hydroxylated (101) face of α-cristobalite SiO2 with 4.9 OH nm⁻² present as single silanols, band of the antisymmetric Si-O stretch of O bonded to two Si (one mode per cell) at the reacting site before the step O-SiMe3* + ZrCl4 → O-ZrCl3* + SiMe3Cl (earlier: SiMe3(NMe2) binds at O-H and loses NMe2 as HNMe2), 1.6 nm² cell by DFT (PBEsol) → ⟨d⟩ of the stretching bonds 1.637 Å